r2SCAN+rVV10 gives a short-circuited Pt(111)/wurtzite Al0.67Sc0.33N(0001)/Pt(111) capacitor (8 cation planes thick, ordered alloy with zigzag chains of the rarer cation, fcc Pt strained to fit the film, abrupt single-domain model, with 1/3 N removed for each outermost cation at its top interface, polarized toward the top interface, at the interface that the polarization points away from) (remark: not checked against measurements) an areal density of contacts between nitrogen in the film and platinum in the electrode of 10.9 per nm², a minimum d(N–Pt) across the interface (film N, electrode Pt) of 2.10 angstrom, a ⟨d⟩ of N(film)–Pt(electrode) contacts of 2.14 angstrom, an areal density of contacts between scandium in the film and platinum in the electrode of 14.5 per nm², a minimum d(Sc–Pt) across the interface (film Sc, electrode Pt) of 2.64 angstrom and a ⟨d⟩ of Sc(film)–Pt(electrode) contacts of 3.29 angstrom. harmonic transition-state theory on optB88-vdW//rev-vdW-DF2 gives the step NH3* + Cl* → NH2* + HCl* on Mo(110) with a preadsorbed Cl coverage of 8.9 nm⁻² (1.12 nm² cell) (remark: the same calculation in rev-vdW-DF2 missed its lab check on clean surfaces' barriers; the barrier may be too high, as the path starts above the reactants' lowest state; the layer rearranges into a higher form than its reference, and a lower one may exist) a log10 of the site-normalized backward rate constant in s⁻¹ at unit coverages, 300 °C of 7.4. r2SCAN molecular dynamics gives a recoiling Ge atom in Ge (Fd-3m) (bonded to 4 Ge, 144-atom cell at 0 K, kicked about 3° off [110], 37° from pointing at a bonded neighbour, on a line that passes 0.2 Å from the Ge atom 4.0 Å ahead) (remark: not checked against measurements) a displacement threshold Td for residual damage of any type of 31.1 eV and an Ed (Frenkel defect, not necessarily of the primary knock-on atom) of 31.1 eV. rev-vdW-DF2 gives the band of the Al-O stretch of OH bonded to two Al (mixed with the motion of the slab's own bonds; one mode per cell) at the reacting site before the step O-HfCl3* + H2O → O-HfCl2(OH)* + HCl (earlier: HfCl4 binds at O-H and loses Cl as HCl) on (0001)-oriented α-Al2O3 with a hydroxylated surface (15.3 bridging OH sites/nm²) (1.4 nm² cell) a mean bond length ⟨r⟩ of the stretching bonds of 1.813 angstrom.